Calculated properties

LaBN2 in R-3c; HSE06; theoretical least direct gap 3.09 eV; theoretical band gap with spin-orbit coupling 3.07 eV
Au₂CuPS₄ in No. 1; HSE06; theoretical least direct gap 2.21 eV; theoretical band gap with spin-orbit coupling 1.65 eV; theoretical least direct gap with spin-orbit coupling 2.11 eV
Ga₂SrBa₂O₆ in No. 139; HSE06; theoretical least direct gap 3.23 eV; theoretical band gap with spin-orbit coupling 2.65 eV
NbS2 in P-6m2; HSE06; theoretical least direct gap 0.74 eV
K₄W₂O₆S₂·3H₂O in No. 15; HSE06; theoretical least direct gap 5.08 eV; theoretical band gap with spin-orbit coupling 5.03 eV; theoretical least direct gap with spin-orbit coupling 5.03 eV
titanium(IV) sulfite in No. 14; r2SCAN+U; theoretical least direct gap 2.31 eV
SrPdSe₂O₆ in No. 15; r2SCAN; theoretical least direct gap 2.20 eV
MgPa₂Ca₃P₆ in No. 12; HSE06; theoretical least direct gap 1.53 eV; theoretical band gap with spin-orbit coupling 1.43 eV; theoretical least direct gap with spin-orbit coupling 1.50 eV
Bi₄ScPaSr₂ in No. 10; HSE06; theoretical least direct gap 0.43 eV; theoretical band gap with spin-orbit coupling 0.00 eV
Np₂ZnCaO₈ in No. 65; HSE06; theoretical least direct gap 3.32 eV
Ir₂RaO₆ in No. 162; HSE06; theoretical least direct gap 1.56 eV
CaSe₂ in No. 15; HSE06; theoretical least direct gap 1.25 eV; theoretical band gap with spin-orbit coupling 1.17 eV
YNpO₆H₂ in No. 2; HSE06; theoretical least direct gap 3.16 eV; theoretical band gap with spin-orbit coupling 2.89 eV; theoretical least direct gap with spin-orbit coupling 2.92 eV
KCaBr3 in Cmcm; HSE06; theoretical least direct gap 5.79 eV; theoretical band gap with spin-orbit coupling 5.66 eV; theoretical least direct gap with spin-orbit coupling 5.66 eV
C₁₂H₃₂Br₂NiO₄S₆ in No. 2; HSE06; theoretical least direct gap 3.58 eV
RhPtF₆ in No. 2; r2SCAN; theoretical least direct gap 0.78 eV; theoretical band gap with spin-orbit coupling 0.67 eV